Computed values

compound	space group	method	density of states within about 0.4 eV of the Fermi energy [states/eV per atom]	spin polarization near the Fermi level [%]	maximum local spin moment [μB]
HfFe₄Al₈	I4/mmm	LDA	0.592	-14.03	1.192